First-principles data

| crystal | symmetry | system | functional | remark | mean atomic volume [Å^3/atom] |
|---|---|---|---|---|---|
| MgPb<sub>3</sub>Se<sub>4</sub> | P4/mmm, no. 123 | - | DFT-PBEsol | - | 26.8 |
| AlZn<sub>2</sub>SrSi | C2, no. 5 | - | DFT-PBEsol | - | 19.0 |
| YFe2Si2 | Fmmm | - | DFT-HSE06 | - | 14.6 |
| Al<sub>2</sub>GaIn<sub>2</sub>P<sub>5</sub> | R3m, no. 160 | - | HISS | - | 22.1 |
| RbICl | Cm | - | DFT-HSE06 | - | 47.4 |
| Cd<sub>2</sub>MgS<sub>3</sub> | P-3m1, no. 164 | - | r2SCAN+D3(BJ) | - | 19.1 |
| AlNi<sub>2</sub>Co | R-3m, no. 166 | - | DFT-HSE06 | - | 11.9 |
| ordered Sn<sub>0.375</sub>Ge<sub>0.625</sub> | P-4m2, no. 115 | (110) biaxial strain, ε = +0.75% | DFT-r2SCAN | - | 27.5 |
| Ca2BiSbO6 | R-3 | - | DFT-HSE06 | - | 14.0 |
| VGe<sub>3</sub>S<sub>8</sub> | Immm, no. 71 | - | r2SCAN+D3(BJ) | not the ground state; doubtful | 18.9 |
| Pb2CGe | P63mc | - | DFT-r2SCAN | - | 25.0 |
| CaReF6 | R-3 | -1% biaxial strain in the (11-20) plane | DFT-PBEsol | - | 17.7 |
| Ga<sub>2</sub>Ni<sub>3</sub>Mn | P-3m1, no. 164 | (0001) biaxial strain, ε = -1.5% | r2SCAN+rVV10 | - | 11.6 |
| half-Heusler ZrIrAs | F-43m | - | WC | - | 18.9 |
| Ga<sub>3</sub>B<sub>2</sub>As<sub>4</sub>Sb | Imm2, no. 44 | - | DFT-HSE06 | - | 19.9 |
| Ga<sub>2</sub>SrBaGe<sub>2</sub> | P4mm, no. 99 | - | DFT-HSE06 | - | 27.7 |